Computed values

rhombohedral Sb (R-3m), biaxial ε∥ = -0.5%, (0001) plane | DFT-PBEsol | E(ε) − E(0): 0.478 meV per atom | average in-plane stress (tensile positive): -0.511 GPa
2H-CuScO₂ (P6₃/mmc), biaxial ε∥ = -1.6%, (0001) plane | DFT-PBE | E(ε) − E(0): 5.085 meV per atom | average in-plane stress (tensile positive): -3.692 GPa
MoW₂Nb (Pm), uniaxial [100] strain of +1.5% | PET-MAD-S 1.6 (machine-learned potential) | E(ε) − E(0): 2.580 meV per atom | σ_uniaxial (tensile > 0): 3.285 GPa
MoReS₂Se₂, sheet, +1% in-plane biaxial strain | PET-MAD-S 1.6 (machine-learned potential) | E(ε) − E(0): 2.071 meV per atom | average in-plane stress (tensile positive): 1.079 N/m
ordered Cd₀.₅Zn₀.₅O (P3m1), ε_biax = -1.5% in the (0001) plane, all other strains zero | SCAN | E(ε) − E(0): 5.700 meV per atom | average in-plane stress (tensile positive): -3.984 GPa
ordered Sb₂Se₁.₅Te₁.₅ (Pm), uniaxial [100] strain of -2% | PET-OMAD-S+D3(BJ) (machine-learned potential) | E(ε) − E(0): 1.343 meV per atom | σ_uniaxial (tensile > 0): -0.799 GPa
GeBiSbTe₄ (R3m), uniaxial [1-100] strain of +0.8% | DFT (LDA) | E(ε) − E(0): 0.262 meV per atom | σ_uniaxial (tensile > 0): 0.327 GPa
wurtzite BeTe (P63mc), +1.5% biaxial strain in the (0001) plane | GFN1-xTB (tight binding) | E(ε) − E(0): 6.298 meV per atom | average in-plane stress (tensile positive): 3.062 GPa